Formula	Space group	Method	Result
K2LiCoCl6	P-3m1	r2SCAN+U+rVV10	electron density of states mass 6.0 m_e; effective density of conduction states at 300 K 3.7e+20 per cm³; distance to the next conduction band 0.22 eV; hole mass 1.7 m_e; hole density of states mass 1.7 m_e; effective density of valence states at 300 K 5.6e+19 per cm³
C14H17ClO3S	P21	r2SCAN+rVV10	hole mass (along a) 4.5 m_e; hole mass (along b) 35 m_e
Sn(AsO$_4$)(OH)	P-1, No. 2	r²SCAN	electrons per atom (filled shells, As 4s) 0.5; band centre from the valence band top (filled shells, As 4s) -8.44 eV; electrons per atom (filled shells, As 4p) 1.2; band centre from the valence band top (filled shells, As 4p) -4.45 eV; electrons per atom (filled shells, O 2p) 5.0; band centre from the valence band top (filled shells, O 2p) -2.32 eV
Sc3RhGa2AlGe2	Amm2	r²SCAN	wavelength (dip in reflectance) 520 nm; reflectance (dip in reflectance) 48 %